{"formula": "Na2Ba5Sr10Si32", "sg": "P1", "xc": "DFT (r2SCAN)", "mass density [g/cc]": 3.18, "ΔE vs. competing phases [meV per atom]": 38, "E_coh [eV per atom]": 4.03}
{"formula": "Bi2RuO7", "sg": "P1", "xc": "r2SCAN+rVV10", "mass density [g/cc]": 7.77, "ΔE vs. competing phases [meV per atom]": 34, "E_coh [eV per atom]": 4.25, "total DOS at the Fermi energy [per eV per atom]": 0.03}
{"formula": "PtTiSF6", "sg": "P-1", "xc": "r2SCAN+U+rVV10", "mass density [g/cc]": 5.01, "ΔE vs. competing phases [meV per atom]": 49}
{"formula": "ScRh3Al", "sg": "C2/m", "xc": "DFT (r2SCAN)", "mass density [g/cc]": 8.69, "ΔE vs. competing phases [meV per atom]": 31, "E_coh [eV per atom]": 5.71, "total DOS at the Fermi energy [per eV per atom]": 0.54}
{"formula": "Ir1 Pt1 Sb1 Si1 Sn1", "sg": "P2₁", "xc": "r2SCAN+rVV10", "mass density [g/cc]": 11.34, "ΔE vs. competing phases [meV per atom]": 42, "E_coh [eV per atom]": 5.50, "total DOS at the Fermi energy [per eV per atom]": 0.28}
{"formula": "MgAl3GeN5", "sg": "Pmn21", "xc": "DFT (r2SCAN)", "mass density [g/cc]": 3.77, "ΔE vs. competing phases [meV per atom]": 9, "E_coh [eV per atom]": 5.29}
{"formula": "Ca1 Mo3 P1", "sg": "I4/mmm", "xc": "DFT (r2SCAN)", "mass density [g/cc]": 6.72, "ΔE vs. competing phases [meV per atom]": 294, "E_coh [eV per atom]": 4.72, "total DOS at the Fermi energy [per eV per atom]": 0.69}
{"formula": "Ag2 O3 Sr2", "sg": "Pmmn", "xc": "DFT (r2SCAN)", "mass density [g/cc]": 6.48, "ΔE vs. competing phases [meV per atom]": 37, "E_coh [eV per atom]": 4.32, "total DOS at the Fermi energy [per eV per atom]": 0.14}
{"formula": "Nb1 O5 Sc2", "sg": "Pnnm", "case": "no spin", "xc": "DFT (r2SCAN)", "mass density [g/cc]": 4.19, "E_coh [eV per atom]": 6.99}
{"formula": "As1 Sb1 Sn3", "sg": "P6₃/mmc", "xc": "r2SCAN+rVV10", "mass density [g/cc]": 6.45, "ΔE vs. competing phases [meV per atom]": 271, "E_coh [eV per atom]": 3.03, "total DOS at the Fermi energy [per eV per atom]": 0.35}
{"formula": "YScF6", "sg": "Pmc21", "xc": "DFT (r2SCAN)", "mass density [g/cc]": 4.50, "ΔE vs. competing phases [meV per atom]": 37, "E_coh [eV per atom]": 6.01}
{"formula": "ThN", "sg": "P63/mmc", "xc": "DFT (r2SCAN)", "mass density [g/cc]": 11.70, "ΔE vs. competing phases [meV per atom]": 432, "E_coh [eV per atom]": 6.66, "total DOS at the Fermi energy [per eV per atom]": 0.67, "experimental value": "ThN (Fm-3m): density = 11.9 g/cm³, cohesive energy = 1426 kJ/mol (heats of formation)"}
{"formula": "Fe1 P5 Si3", "sg": "P1", "xc": "r2SCAN+rVV10", "mass density [g/cc]": 3.42, "ΔE vs. competing phases [meV per atom]": 72, "E_coh [eV per atom]": 4.33, "total DOS at the Fermi energy [per eV per atom]": 0.08}
{"formula": "NiRh2Sb3", "sg": "P63/mcm", "xc": "r2SCAN+rVV10", "mass density [g/cc]": 9.47, "ΔE vs. competing phases [meV per atom]": 40, "E_coh [eV per atom]": 4.56, "total DOS at the Fermi energy [per eV per atom]": 0.47}
{"formula": "Al9P", "sg": "Cmcm", "xc": "DFT (r2SCAN)", "mass density [g/cc]": 2.60, "ΔE vs. competing phases [meV per atom]": 66, "E_coh [eV per atom]": 3.65, "total DOS at the Fermi energy [per eV per atom]": 0.29}
{"formula": "Cu1 Ta2", "sg": "I4/mmm", "case": "no spin", "xc": "DFT (r2SCAN)", "mass density [g/cc]": 14.70, "E_coh [eV per atom]": 6.43, "total DOS at the Fermi energy [per eV per atom]": 0.692}
{"formula": "Al1 O3 Sb1", "sg": "Pcca", "xc": "r2SCAN+rVV10", "mass density [g/cc]": 5.18, "E_coh [eV per atom]": 5.34}
{"formula": "Mg1 O3 Tc1", "sg": "R3̄", "xc": "DFT (r2SCAN)", "mass density [g/cc]": 5.29, "ΔE vs. competing phases [meV per atom]": 13, "E_coh [eV per atom]": 5.48}
{"formula": "orthorhombic perovskite CaVO₃", "xc": "r2SCAN+U", "mass density [g/cc]": 4.29, "ΔE vs. competing phases [meV per atom]": -3, "experimental value": "density = 4.291 g/cm³ (perovskite type, X-ray cell volume)"}
{"formula": "Nb8Fe7IrSb8", "sg": "F-43m", "xc": "DFT (r2SCAN)", "mass density [g/cc]": 9.01, "ΔE vs. competing phases [meV per atom]": 22, "E_coh [eV per atom]": 4.93, "total DOS at the Fermi energy [per eV per atom]": 0.29}
{"formula": "rutile-type CoF₂", "xc": "r2SCAN+U", "mass density [g/cc]": 4.58, "ΔE vs. competing phases [meV per atom]": -365, "experimental value": "density = 4.46 g/cm³ (298 K)"}
{"formula": "Cr1 Fe2 Ga1 O6", "sg": "Cm", "xc": "DFT (r2SCAN)", "mass density [g/cc]": 5.09, "ΔE vs. competing phases [meV per atom]": 32, "E_coh [eV per atom]": 5.21}
{"formula": "Co6 Cu2 Hf7 Sb8", "sg": "Imm2", "xc": "DFT (r2SCAN)", "mass density [g/cc]": 10.23, "ΔE vs. competing phases [meV per atom]": 43, "E_coh [eV per atom]": 4.97}
{"formula": "Bi2IrSe5", "sg": "P-3", "case": "no spin", "xc": "r2SCAN+rVV10", "mass density [g/cc]": 7.63, "E_coh [eV per atom]": 3.61, "total DOS at the Fermi energy [per eV per atom]": 0.61}
{"formula": "Co1 Ru2", "sg": "P3̄m1", "xc": "DFT (r2SCAN)", "mass density [g/cc]": 11.34, "ΔE vs. competing phases [meV per atom]": 79, "E_coh [eV per atom]": 5.69, "total DOS at the Fermi energy [per eV per atom]": 0.90}
{"formula": "As2 Cd1 Th3", "sg": "Cmcm", "xc": "r2SCAN+rVV10", "mass density [g/cc]": 9.56, "E_coh [eV per atom]": 5.46, "total DOS at the Fermi energy [per eV per atom]": 0.78}
{"formula": "Bi2 Ni2 S5", "sg": "P3̄", "xc": "r2SCAN+rVV10", "mass density [g/cc]": 5.94, "ΔE vs. competing phases [meV per atom]": 108, "E_coh [eV per atom]": 3.74}
{"formula": "Si3 Ti2 Y2", "sg": "I2₁3", "xc": "DFT (r2SCAN)", "mass density [g/cc]": 4.46, "ΔE vs. competing phases [meV per atom]": 309, "E_coh [eV per atom]": 5.05, "total DOS at the Fermi energy [per eV per atom]": 0.59}
{"formula": "Mn2 S5 Si1 Zn1", "sg": "Cmm2", "xc": "r2SCAN+rVV10", "mass density [g/cc]": 3.24, "ΔE vs. competing phases [meV per atom]": 38, "E_coh [eV per atom]": 4.14}
{"formula": "Cs23 O35 Ti12", "sg": "Cm", "xc": "r2SCAN+U", "mass density [g/cc]": 4.18, "ΔE vs. competing phases [meV per atom]": 29}
{"formula": "Ru27 Si26 W1", "sg": "Pm3̄m", "xc": "DFT (r2SCAN)", "mass density [g/cc]": 8.96, "ΔE vs. competing phases [meV per atom]": 42, "E_coh [eV per atom]": 6.14, "total DOS at the Fermi energy [per eV per atom]": 0.12}
{"formula": "Mo1 O6 Zn3", "sg": "P2", "xc": "DFT (r2SCAN)", "mass density [g/cc]": 5.64, "ΔE vs. competing phases [meV per atom]": 38, "E_coh [eV per atom]": 4.52}